Computed values

GeCl2 in P41212 was studied in rev-vdW-DF2, where its density equals 2.79 g cm⁻³ and its decomposition energy ΔEd (compound minus competing phases) equals 36 meV atom⁻¹.
CaTiOF4 in Cc was studied in DFT (PBEsol), where its density equals 3.04 g cm⁻³.
Within r2SCAN meta-GGA, CsZn4GeAs2 in P4/mmm is found to have a density of 5.61 g cm⁻³, a decomposition energy ΔEd (compound minus competing phases) of 12 meV atom⁻¹ and a total density of states (TDOS) at EF of 0.19 per eV per atom.
Cs6KAgO2 in P-6m2 was studied in r2SCAN meta-GGA, where its density equals 3.04 g cm⁻³, its decomposition energy ΔEd (compound minus competing phases) equals 78 meV atom⁻¹ and its E_coh equals 1.98 eV/atom.
CsBC5 in Amm2 was studied in r2SCAN meta-GGA, where its density equals 3.35 g cm⁻³, its E_coh equals 6.60 eV/atom and its total density of states (TDOS) at EF equals 0.006 per eV per atom.
Within r2SCAN meta-GGA, Pb2HfTiO6 in I4mm is found to have a density of 9.15 g cm⁻³, a decomposition energy ΔEd (compound minus competing phases) of 26 meV atom⁻¹ and an E_coh of 6.01 eV/atom.
Ti3SiN2 in P-3m1 was studied in r2SCAN meta-GGA, where its density equals 4.81 g cm⁻³, its decomposition energy ΔEd (compound minus competing phases) equals 127 meV atom⁻¹, its E_coh equals 6.15 eV/atom and its total density of states (TDOS) at EF equals 0.58 per eV per atom.
Within r2SCAN+rVV10, antifluorite K2S is found to have a density of 1.84 g cm⁻³, a decomposition energy ΔEd (compound minus competing phases) of -173 meV atom⁻¹ and an E_coh of 2.91 eV/atom. As measured, K2S (Fm-3m) has a density of 1.81 g/cm³ (fluorite, pycnometric) and a cohesive energy of 2.89 eV per atom (heats of formation).
TlAs in Cmcm was studied in r2SCAN meta-GGA, where its density equals 8.24 g cm⁻³, its E_coh equals 2.47 eV/atom and its total density of states (TDOS) at EF equals 0.287 per eV per atom.
Within r2SCAN meta-GGA, AgBiSnS3 in Cmc21 is found to have a density of 5.37 g cm⁻³ and an E_coh of 3.20 eV/atom.
antifluorite K2PtCl6 in Fm-3m was studied in r2SCAN meta-GGA, where its density equals 3.43 g cm⁻³, its decomposition energy ΔEd (compound minus competing phases) equals -140 meV atom⁻¹ and its E_coh equals 3.15 eV/atom. As measured, it has a density of 3.5 g/cm³ (cubic, 298 K).
Within r2SCAN+rVV10, UIr3B2 in P6/mmm is found to have a density of 17.26 g cm⁻³, a decomposition energy ΔEd (compound minus competing phases) of -36 meV atom⁻¹, an E_coh of 7.49 eV/atom and a total density of states (TDOS) at EF of 0.46 per eV per atom.